## Mo3Ru5 (space group P-6m2)
PBEsol results
DOS near E_F (about ±0.2 eV): 0.906 states/eV per atom
arithmetic mean of the Voigt and Reuss shear moduli: 147.4 GPa
aggregate Young's modulus Y (VRH): 382.2 GPa
stiffness matrix element C11: 505.0 GPa
stiffness matrix element C12: 233.8 GPa
stiffness matrix element C13: 188.4 GPa

## intermetallic IrRhNi2Al4 (space group #166), (11-20)-oriented surface, 4.2 Å film
vdW-DF2 results
DOS near E_F (about ±0.2 eV): 0.591 states/eV per atom

## intermetallic Sc4RhPd3 (space group #123), (1 1 0)-oriented surface, 11.3 Å film
HSE06 results
remark: doubtful
DOS near E_F (about ±0.2 eV): 0.492 states/eV per atom

## intermetallic YNi4Ga2Al (space group #166), (11-20)-oriented surface, 10.0 Å film
LDA results
DOS near E_F (about ±0.2 eV): 0.599 states/eV per atom